First-principles data

compound	system	functional	result
[Sn(C₂O₄)(H₂O)₂](aq)	seesaw, singlet, ligand bound by 2 carboxyl O; ligand, in any protonation state: oxalate	B3LYP-D4/C-PCM with 12 explicit outer waters	mean bond length from Sn to the ligand's carboxyl O 2.218 Å; mean bond length from Sn to water 2.437 Å; number of hydrogen bonds donated to the outer waters 4; number of hydrogen bonds accepted from the outer waters 4
[Sn(C₂O₄)(OH)₂]2- in aqueous media	seesaw, singlet, ligand bound by 2 carboxyl O; ligand, in any protonation state: oxalate	B3LYP-D4/C-PCM with 12 explicit outer waters	mean bond length from Sn to the ligand's carboxyl O 2.452 Å; mean bond length from Sn to hydroxide 2.167 Å; number of hydrogen bonds donated to the outer waters 0.00; number of hydrogen bonds accepted from the outer waters 8